Formula  Case  Method  Remark  ¹⁷O QCC (C_Q) [MHz]
a-InGaZnO$_4$ cooled at a rate of 270 × 10¹² K/s  O atom (bonded to 3 In and 2 Zn at 2.08 to 2.43 Å), defect-free, quenched sample 7  LAK on r2SCAN geometries  such values missed their lab check; a learned potential made the glass  1.75